First-principles data

Calculations on a short-circuited TiC(111)/Hf0.5Zr0.5O2(001)/TiC(111) capacitor with a polar Pca2_1 film and Ti-terminated electrodes (8 cation planes thick, ordered alloy, rock-salt TiC strained to fit the film, abrupt single-domain model, polarization counted from cubic fluorite, polarized from bottom to top, with one O moved from the film's outermost layer into the electrode at the bottom interface, one per 79 Å², neutral cell) with r2SCAN+rVV10 (remark: not checked against measurements; an electrode reconstructed; the defect may be spread over several sites; the film became distorted at an interface) yield a number of electrons accepted from the defect by the atoms of the bottom electrode itself, from Bader charge analysis of 0.27, a number of electrons donated by the defect to the top electrode's own atoms (Bader analysis) of 0.07, a QTAIM charge of the moved O of -1.42 e and a distance of the displaced O past the first metallic plane of the electrode of 1.09 Å.